* surface reaction RhCl(CO)2_ads → Rh(CO)2_ads + Cl_ads on RhAl(110), Al/Rh termination: RPBE//rev-vdW-DF2 (remark: this method puts whole depositions too far uphill) reaction energy at infinite separation of the adsorbed species -0.74 eV